MoSSe in P3m1
functional: r²SCAN+D3(BJ)
ΔE relative to the P-6m2 ordered structure (35% unlike pairs): -2.220 meV atom⁻¹